Computed values

r2SCAN+rVV10 predicts that Cs₂LiScBi₂ intermetallic (space group Ibam, No. 72) has a splitting of the top two valence bands of 0.61 eV. r²SCAN predicts that Rb₂Li₂SnO₄ (rubidium lithium tin oxide) (space group C2/m, No. 12) has a splitting of the top two valence bands of 0.26 eV. r2SCAN+rVV10 gives BaInBi intermetallic (space group P3m1, No. 156) a splitting of the top two valence bands of 1.09 eV. r2SCAN+rVV10 predicts that RbCaTmBr₆ (rubidium calcium thulium bromide) (space group P-31c, No. 163) has a splitting of the top two valence bands of 0.00 eV. r2SCAN+rVV10 gives thallium(I) difluorophosphate (space group Cmcm, No. 63) a splitting of the top two valence bands of 0.00 eV. r2SCAN+rVV10 predicts that WMo2Te4Se2 (space group P3m1) has a splitting of the top two valence bands of 0.10 eV. r2SCAN+rVV10 predicts that C10H8Cl4O6Pb (space group C2/c) has a splitting of the top two valence bands of 0.00 eV. r2SCAN+rVV10 predicts that C₁₈H₁₀F₂N₂O₄ (space group P-1, No. 2) has a splitting of the top two valence bands of 0.36 eV. r2SCAN+rVV10 predicts that LaGaSe₂ (lanthanum gallium selenide) (space group P2₁/m, No. 11) has a splitting of the top two valence bands of 0.33 eV. r2SCAN+rVV10 predicts that TlPbSCl (space group P3m1, No. 156) has a splitting of the top two valence bands of 1.52 eV. r²SCAN gives SrCo₄In₂Ge₄ (strontium cobalt indium germanide) (space group I-42m, No. 121) a splitting of the top two valence bands of 0.00 eV. r2SCAN+rVV10 predicts that La2Te2S (space group Cmc21) has a splitting of the top two valence bands of 0.00 eV. r²SCAN gives LaAu₃F₁₂ (lanthanum gold fluoride) (space group R-3c, No. 167) a splitting of the top two valence bands of 0.00 eV. r²SCAN gives RbUO₂(AsO₄) (space group C2/c, No. 15) a splitting of the top two valence bands of 0.07 eV. r2SCAN+rVV10 gives Te₆O₁₁Cl₂ (space group Cmcm, No. 63) a splitting of the top two valence bands of 0.00 eV. r2SCAN+rVV10 gives FrSeO₂Cl (space group P2₁/m, No. 11) a splitting of the top two valence bands of 0.00 eV.